First-principles data

Q: What does r²SCAN give for C54 TiGe2 (at a temperature of 600 K) (remark: metallic, and in good metals electrons carry most of the heat; by r2SCAN, their part is 52 W/(m K) at 300 K; the lattice part leaves out scattering by electrons, so may be too high)?
A: The lattice thermal conductivity (a) is 3.6 W/(m K), the lattice thermal conductivity (b) is 3.4 W/(m K) and the lattice thermal conductivity (c) is 6.9 W/(m K).

Q: What does r2SCAN+rVV10 give for Ag3TaTe4 (space group #215)?
A: The vibrational free energy (50 K) is 19 meV/atom, the vibrational free energy (100 K) is 11 meV/atom, the vibrational free energy (200 K) is -19 meV/atom, the vibrational free energy (298 K) is -61 meV/atom, the vibrational free energy (600 K) is -233 meV/atom and the vibrational free energy (1000 K) is -521 meV/atom.